c-BN, phosphorus-on-boron substitution, neutral point defects, number density 1·10²⁰ cm⁻³
functional: r2SCAN + T-matrix and Boltzmann transport
remark: this method missed its lab check
mode-averaged phonon-defect scattering rate at ν = 3 THz: 0.27 ns⁻¹
mode-averaged phonon-defect scattering rate at ν = 4 THz: 0.97 ns⁻¹
mode-averaged phonon-defect scattering rate at ν = 6 THz: 7.5 ns⁻¹
mode-averaged phonon-defect scattering rate at ν = 8 THz: 60 ns⁻¹
mode-averaged phonon-defect scattering rate at ν = 12 THz: 160 ns⁻¹
mode-averaged phonon-defect scattering rate at ν = 16 THz: 150 ns⁻¹

Al<sub>3</sub>Lu(100) surface Lu vacancy (L12, Al/Lu-terminated), most stable termination, unreconstructed
functional: r2SCAN + transition-state theory with r2SCAN vibrations
remark: this method missed its lab check on pure metals' adatoms; uses lower magnetic states in which it wasn't relaxed; an unusually large prefactor, for which the harmonic approximation is untested
log10 of the single-defect diffusivity in cm² s⁻¹ at 300 °C: -22.1
log10 of the surface mass-transport diffusivity δD (cm³/s) at 100 °C, stoichiometric crystal: -49.5
log10 of the surface mass-transport diffusivity δD (cm³/s) at 300 °C, stoichiometric crystal: -34.6
log10 of the surface mass-transport diffusivity δD (cm³/s) at 400 °C, stoichiometric crystal: -30.5